Calculated properties

| Formula | Symmetry | System | measured | Functional | Remark | Result |
|---|---|---|---|---|---|---|
| H<sub>4</sub>MnO<sub>2</sub>Cl<sub>2</sub> | No. 12 | - | formation enthalpy = -1092 kJ/mol (monoclinic) | r2SCAN+D3(BJ) | not the ground state | formation energy -1.3 eV per atom |
| ordered CdSe<sub>0.5</sub>Te<sub>0.5</sub> | No. 8 | substitutional As on the Te site (site 3 of 4), x_As = 25% | - | r²SCAN | - | a 30.43 angstrom; unit-cell parameter b 4.395 angstrom; cell length c 7.663 angstrom; average of the 4 shortest interatomic distances from the doping site 2.618 angstrom; ΔV<sub>atom</sub>/V<sub>atom</sub> -3.057 % |